{"compound": "OH-terminated α-cristobalite SiO2(101) with 4.9 OH nm⁻² as single silanols", "system": "reaction O-SiH3* + MeNH2 → O-SiH2(NHMe)* + H2 (co-reactant's ligand exchange; following O-H* + SiH3(NiPr2) → O-SiH3* + HNiPr2; the grafted Si is bonded to one O of the surface), 1.63 nm² surface cell", "method": "HSE06-D3(BJ)//r2SCAN+rVV10", "remark": "not checked against measurements", "ΔE_ads of the pre-reaction complex (negative when bound) [eV]": -0.87, "overall reaction energy ΔE (isolated reactants → isolated products) [eV]": -0.79, "ΔE_rxn (separated reactants → separated products, best site found) [eV]": -0.88, "reaction energy ΔEr before product desorption, referenced to the separated reactants [eV]": -0.86, "gaseous product desorption energy [eV]": 0.07}
{"compound": "H-covered Si(111) with one adatom bound to each topmost Si", "system": "etch step (*Si)3Si(CH3) + HCl(g) → (*Si)2SiCl(CH3) + *SiH (HCl breaking the Si-Si back bond), 1.15 nm² supercell", "method": "rev-vdW-DF2//r2SCAN+rVV10", "remark": "not checked against measurements", "ΔE_ads prior to reaction (< 0 when bound) [eV]": -0.16, "reaction energy from separated reactants to product [eV]": 0.24}